NiAl (nickel monoaluminide) (space group P3m1) by OFR2 → formation energy -0.26 eV/atom; vs measured: NiAl (β′, Pm-3m): formation enthalpy = -118 kJ/mol (298 K)
CdHgZn2Te4 (space group Cm) by HSE06 hybrid DFT → formation energy -0.52 eV/atom
Cs3GaF6 (space group P-1) by MS0 (remark: doubtful: it includes the strain energy of another functional's geometry) → formation energy -2.83 eV/atom
Y3NiAg2 (space group P4/mmm) by DFT (PBEsol) → formation energy -0.34 eV/atom
ordered PdAl0.75In1.25 (space group P-43m) by r2SCAN meta-GGA → formation energy -0.47 eV/atom
CdZn5Te6 (space group R3m) by vdW-DF2 → formation energy -0.50 eV/atom
Mg4GeS5 (space group I4) by WC → formation energy -1.30 eV/atom
Pd6Cu2AgZn3 (space group P-1) by PET-MAD-S 1.6 (machine-learned potential) → formation energy -0.29 eV/atom
MoIr5 (space group Cmmm) by GAM → formation energy -0.17 eV/atom
Hg6SeS5 (space group P1) by rVV10 → formation energy -0.20 eV/atom
LaSc3S4 (space group Pm-3m) by DFT (PBEsol) → formation energy -1.92 eV/atom
SrGe2BrCl5 (space group Cm) by DFT-LDA (remark: doubtful: it includes the strain energy of another functional's geometry) → formation energy -1.49 eV/atom